| crystal | space group | method | BSE energy of the first d-d exciton [eV] |
|---|---|---|---|
| Na2CrF4 | P21/c | the spin-polarised Bethe-Salpeter equation (on G0W0's levels from HSE06) | 0.72 |